DFT results

Within DFT-PBE, a (010)-oriented film of O<sub>5</sub>Ta<sub>2</sub> (ca. 13 Å thick, outermost oxygen exchanged for sulfur) is found to have an average DOS within approximately ±0.2 eV of the Fermi level of 0.541 states/eV per atom.

Within DFT-PBEsol, lonsdaleite-type Sn (remark: doubtful) is found to have an average DOS within approximately ±0.2 eV of the Fermi level of 0.050 states/eV per atom.

Within DFT (r2SCAN), Ni<sub>2</sub>S<sub>2</sub>Tl (I4/mmm, tetragonal) is found to have an average DOS within approximately ±0.2 eV of the Fermi level of 0.885 states/eV per atom.

ClHPb (P6<sub>3</sub>/mmc, hexagonal) was studied in DFT-PBE (remark: doubtful), where its average DOS within approximately ±0.2 eV of the Fermi level equals 0.090 states/eV per atom.